DFT results

* tetragonal Ru$_{10}$Cu$_{2}$MoW$_{3}$ [P4/mmm]: DFT-PBEsol formation enthalpy 0.09 eV per atom
* BaNa2GeSSe3 [Cm], +2% biaxial strain in the (001) plane, other dimensions held: DFT-PBEsol effective mass of electrons 0.47 mₑ
* orthorhombic BaBF$_{5}$ [Pmn2$_{1}$]: DFT-HSE06 lowest photon energy hν with α ≥ 10 μm⁻¹ 10.67 eV, reflectance (589 nm) 3.250 %, n(589 nm) 1.440, extinction coefficient at 589 nm 0.000, n(193 nm) 1.502, extinction coefficient at 193 nm 0.000
* orthorhombic Ti$_{2}$ZrHfAs$_{2}$ [Cmmm]: DFT-r2SCAN formation enthalpy -1.06 eV per atom
* SrCaNb2O6 [P4/mmm]: DFT-r2SCAN volumetric mass density 5.241 g/cm³, mean nearest-neighbour (NN) spacing 2.169 angstrom, cell length a 4.018 angstrom, lattice constant c 8.035 angstrom, average Nb-site bond length (6 nearest neighbors) 2.009 angstrom
* monoclinic Sc$_{4}$SeS$_{4}$ [C2/m]: PET-MAD-S 1.6 (machine-learned potential) lowest zone-center optical phonon frequency (negative if imaginary) 111.3 1/cm
* trigonal SnCl$_{2}$O$_{3}$S$_{2}$ [P3$_{1}$21]: HSE06+D3(BJ) calculated minimum vertical band gap 1.802 eV
* rhombohedral Mn$_{3}$Na$_{2}$Cl$_{8}$ [R-3m], spins up-up-down: optPBE-vdW net spin moment 0.38 μ_B/atom
* hexagonal Zr$_{8}$Ti [P6/mmm]: DFT-r2SCAN volumetric mass density 6.415 g/cm³, mean nearest-neighbour (NN) spacing 2.927 angstrom, cell length a 8.645 angstrom, lattice constant c 3.110 angstrom, average Ti-site bond length (14 nearest neighbors) 3.216 angstrom
* VNiSi [Pnma], -2.4% uniaxial strain along [001]: PBEsol+DMFT maximum long-time d-shell magnetic moment in the paramagnetic phase 0.378 μ_B, largest instantaneous d-shell magnetic moment 1.933 μ_B, m*/m$_{band}$ 1.375
* trigonal TaBa$_{5}$Sb$_{3}$O$_{15}$ [P3m1], on the lattice of Sr5TaSb3O15: DFT-r2SCAN effective mass of electrons 0.48 mₑ
* NbMoS4 [R3m], +3% shear strain between [11-20] and [1-100]: HISS calculated electronic band gap 0.00 eV